We ran LAK + Boltzmann transport with a constant mean free path on B20 PdGa (r2SCAN-relaxed structure) (remark: the same calculation in r2SCAN missed its lab check) and found that its apparent carrier concentration from the magnitude of the mean Hall coefficient at 295 K is 1.08 ×10²² cm⁻³ and its Hall mobility per nanometre of carrier mean free path (T = 295 K) is 3.66 cm2/V·s. We ran PBEsol on the band of the rock of NH2 bonded to Si (2 modes per cell) at the reacting site before the step N-H* + SiMe2(NMe2)2 → N-SiMe2(NMe2)* + HNMe2 on β-Si₃N₄(0001) with 6.0 NH₂/nm² and 6.0 NH/nm² (1.5 nm² supercell) (remark: not checked against measurements; less sure, as it couples to atoms that were held) and found that its IR band intensity per simulation cell (electric field along the surface normal) is 3.3 km/mol. When a Ga atom (bonded to 4 O; 3.77 Å from the defect) at interstitial H (charge -1; as H on metal; nearest metals Ga at 1.5 Å, In at 2.3 Å, In at 2.9 Å, In at 3.1 Å and In at 3.3 Å) in amorphous indium gallium zinc oxide with an atomic ratio of In:Ga:Zn = 2:1:1 is calculated with r2SCAN (remark: such values missed their lab check; a learned potential made the glass; usually not the lowest form at this charge; includes a lasting rearrangement of the glass), the NQCC C_Q for Ga-71 is 11.5 MHz and the EFG asymmetry parameter η is 0.35. We ran LAK on r²SCAN geometries on a Ga atom (bonded to 4 O; 2.39 Å from the defect) at interstitial H (charge -1; as H on metal; nearest metals Ga at 1.7 Å, Zn at 1.9 Å, Ga at 2.4 Å, Ga at 2.6 Å and Ga at 3.2 Å) in amorphous InGaZnO₄ quenched at 3 K/ps (remark: such values missed their lab check; a learned potential made the glass; usually not the lowest form at this charge) and found that its NQCC C_Q for Ga-71 is 30.9 MHz.